{"compound": "amorphous InGaZnO4 cooled from the melt at 3 K/ps", "system": "O atom (bonded to 1 In, 1 Ga and 2 Zn; 2.64 Å from the defect) at an O vacancy holding one H (charge -1; as H on metal; the missing O was bonded to 2 Ga and 2 Zn; nearest metals Zn at 1.3 Å, Zn at 1.6 Å, Ga at 2.3 Å, In at 2.8 Å and Ga at 3.2 Å)", "method": "HSE06 on r2SCAN geometries", "remark": "such values missed their lab check; a learned potential made the glass; it may ionize in a larger cell; metals trap two of the electrons, and in HSE06 such forms are almost never as stable as charge +1", "¹⁷O QCC (C_Q) [MHz]": -3.11}